DFT results

Q: What does RPBE//r2SCAN+rVV10 give for the etch step (*N)2(*NH)SiF + HF(g) + HF(g) → (*N)(*NH)SiF2 + *NH + HF(g) (HF breaking the Si-N back bond (to *N), with a second HF as the proton's relay) on amorphous Si<sub>3</sub>N<sub>4</sub> surface with 4.3 F/nm² and 4.3 NH/nm² (Si center, neighbors before reaction F (1.59 Å), N (1.69 Å), N (1.80 Å) and N (1.84 Å), scission of the 1.80 Å bond, 1.16 nm² cell) (remark: r2SCAN+rVV10 missed its lab check on barriers; its edge-sharing tetrahedra may be unusually reactive; one patch of a glass that a learned potential made; one site of one small amorphous model; the surface is metastable, as it has a lower form)?
A: The activation barrier relative to the adsorbed reactants is 1.51 eV, the barrier height relative to the separated reactants is 0.94 eV and the backward activation energy E<sub>a</sub>,b (adsorbed products as reference) is 0.90 eV.